Q: What does HSE give for ordered Ge₀.₅Si₀.₅O₂ in Cmmm (+0.5% uniaxial strain along [100])?
A: The calculated band gap Eg is 4.3 eV.

Q: What does RPBE give for copper(I) gallium oxide in P3m1?
A: The calculated band gap Eg is 0.0 eV.
Measurements on CuGaO2 (phase not stated) find an optical gap of 3.6 eV (direct absorption edge, at F and L points).